At the GAM level, Zr_{Ti} (site 2 of 2) in Al5MoTi2 in P4/mmm, #123 (1 in 8) shows a substitution energy E_sub of 0.21 eV.

According to DFT (PBEsol), Se substituting for B in AlB2-type TaB2 in P6/mmm (1 in 16) has a mean density of states in a window of roughly ±0.4 eV centred on EF of 0.359 states/eV per atom.

At the HSE06 hybrid DFT level, the (110) surface of Ru2NiCu in P4/mmm (9.0 Å film) shows a calculated bandgap energy of 0.00 eV.

At the vdW-DF3-opt2 level, CoLiRb2Cl6 in P-3m1, #164 (remark: doubtful) shows a harmonic mean of the directional hole effective masses of 4.927 m_e.

At the HSE06+D3(BJ) level, In substituting for Sn (site 3 of 3) in NbSn3S7Se in P3m1 (1 in 9) shows a mean density of states in a window of roughly ±0.4 eV centred on EF of 0.257 states/eV per atom.

At the HISS level, a (1 1 0)-oriented NiIr3 surface in P4/mmm, #123 (7.6 Å film) shows a calculated bandgap energy of 0.00 eV.

According to DFT (PBEsol), Mo_{Hf} in AlFe3Hf2 in P63/mmc, #194 (1 in 12) has an a-axis length of 4.926 Å, a cell length c of 7.957 Å, an average bond length at the dopant site (16 nearest neighbors) of 2.880 Å and a ΔV/V (per-atom volumes) of -0.938 %.

According to DFT (PBEsol), Ir3Mn2CrTi6 in Cmmm, #65 has a cell volume per atom of 13.7 Å^3/atom.

According to HSE06 hybrid DFT, AlScRb2F4Cl4 in I4/mmm, #139 has a calculated bandgap energy of 6.05 eV.

At the r2SCAN meta-GGA level, a (11-20)-oriented Bi2YLa surface in R-3m, #166 (4.5 Å film) shows an ionization potential of 4.19 eV.

At the r2SCAN+D3(BJ) level, a two-dimensional crystal of CuSO4 in P21/m, #11 (1 layer) (remark: not the ground state) shows a maximum local spin moment of 0.670 Bohr magnetons.

At the AM05 level, W_{Sn} in chalcopyrite SnZnP2 in I-42d, #122 (1 in 8) (remark: doubtful: it includes the strain energy of another functional's geometry) shows a substitution energy E_sub of 2.15 eV.

According to r2SCAN+rVV10, In_{Te} (next to 3 As) in Ge2As2Te5 in P-3m1, #164 (1 in 20) has an a-axis length of 4.115 Å, a cell length c of 16.69 Å, an average bond length at the dopant site (3 nearest neighbors) of 2.786 Å and a ΔV/V (per-atom volumes) of -1.219 %.

According to PET-MAD-S 1.6 (machine-learned potential), Cs2IBr3F2 in I4mm, #107 has a G_VRH of 3.86 GPa, a Hill Young's modulus EH of 10.67 GPa, a maximum zone-centre vibrational frequency of the computational cell of 302.8 cm^-1, an energy of mixing ΔE_mix (reference states: CsI2F and CsBr2F, both in space group P4/mmm) of -24.20 meV atom⁻¹ and a νH of 0.384.

According to DFT (PBEsol), TaLaCa2O6 in C2/m, #12 (remark: without LO-TO splitting) has a highest optical phonon frequency at Γ of 762 cm^-1.

According to MACE-MPA-0 (machine-learned potential), neutral V_{N} (next to 1 Al) in Al3In3N4P2 in P1, #1 (24-atom cell, from the pure elements) has a formation energy E_f of 1.90 eV.

According to HSE06 hybrid DFT, a (1 1 0)-oriented AlSc2Y surface in P4mm, #99 (4.7 Å film) (remark: doubtful: it includes the strain energy of another functional's geometry) has a specific surface energy of 1.07 J/m².

At the DFT (PBEsol) level, TaKCsBr4I2 in I-4m2, #119 shows a ΔHf of -1.32 eV per atom.

At the r2SCAN meta-GGA level, Co8Fe in C2/m, #12 shows a mean density of states in a window of roughly ±0.4 eV centred on EF of 0.721 states/eV per atom, an electron spin polarization in an energy window around EF of -65.33 % and a maximum local spin moment of 2.939 Bohr magnetons.

At the DFT (PBEsol) level, Hf3Pd2NiGaAl2 in Amm2 shows a softest optical mode frequency at q = 0 (negative if unstable) of 98.21 cm^-1.

According to r2SCAN meta-GGA, neutral Te_{Zn} in ZnK2Te2 in C2/c, #15 (30-atom cell, from the pure elements) has a formation energy E_f of 2.31 eV.

According to MACE-MPA-0 (machine-learned potential), a (1 0 0)-oriented Ir2Ca3B surface in C2/c, #15 (9.0 Å film) has a specific surface energy of 0.91 J/m².

At the r2SCAN meta-GGA level, a (10-11)-oriented Sn6Mn6Hf surface in P6/mmm, #191 (4.1 Å film) shows a calculated bandgap energy of 0.00 eV.

According to r2SCAN meta-GGA, Al3Ga2N3As2 in C2 has a calculated bandgap energy of 1.59 eV.

According to DFT (PBEsol), the (11-20) surface of Mg2NiO3 in P-3m1 (8.9 Å film) has a work function of 3.65 eV.

According to DD-RSH-CAM, Cd substituting for Sc in ScSH in P-6m2 (1 in 8) has a calculated largest energy gap near the Fermi level of 1.548 eV and a calculated E_gap (HOMO-LUMO) of 0.000 eV.

According to HISS, a (1 1 0)-oriented Ba2HgAsBi surface in Cmc21, #36 (9.2 Å film) has an electron affinity of 1.74 eV.

According to rVV10, neutral Se_{i} in Cu2CaSb2O4Se2 in I4/mmm, #139 (44-atom cell) (remark: doubtful: it relaxed to a cell whose proportions differ from the given one's by over 8%) has a mean density of states in a window of roughly ±0.4 eV centred on EF of 0.329 states/eV per atom.

At the DFT (PBEsol) level, Zr5CN4 in Immm, #71 shows a Debye characteristic temperature from elastic data of 690.4 K.

At the r2SCAN+rVV10 level, NiRu2Mo3 in P-6m2, #187 shows a calculated bandgap energy of 0.00 eV.

According to MACE-MPA-0 (machine-learned potential), NaKCsI3 in C2/m, #12 has a transverse acoustic velocity vT in polycrystalline form of 1.254 km/s and a Debye characteristic temperature from elastic data of 116.0 K.

According to HSEsol, Pb_{Bi} in BiPt2Se3 in R-3m, #166 (1 in 4) has a mean density of states in a window of roughly ±0.4 eV centred on EF of 0.344 states/eV per atom.